Computed values

r²SCAN predicts that NaCsGeF6 (space group Pbcm) has a CBM effective mass of 0.61 m_0. r²SCAN predicts that Y6PN2S3 (space group C2/m) has an unscreened intraband plasma energy of 3.36 eV, an unscreened plasma energy (minimum over polarisation directions) of 3.05 eV, an energy of the lowest plasmon mode of 2.12 eV, a spectral width of the transmission window above the plasmon of 0.00 eV, a LSPR quality factor −ε′/ε″ (λ = 633 nm) of 0.31 and an α_s (opaque sample) of 54 %. r²SCAN gives D022 Al3Ta (space group I4/mmm) a volume-normalized absorption cross section of a small nanosphere in water (400–700 nm) of 5.5 μm²/μm³ and a volume-normalized absorption cross section of a small nanosphere in water (700–1350 nm) of 1.9 μm²/μm³. r²SCAN gives CaAgP3O9 (space group P-1) a 44 component of the elastic stiffness tensor in Voigt notation of 24.4 GPa, a 55 component of the elastic stiffness tensor in Voigt notation of 23.0 GPa, a 66 component of the elastic stiffness tensor in Voigt notation of 24.2 GPa, a 14 component of the elastic stiffness tensor in Voigt notation of 6.6 GPa, a 15 component of the elastic stiffness tensor in Voigt notation of 0.3 GPa and a 16 component of the elastic stiffness tensor in Voigt notation of -24.7 GPa.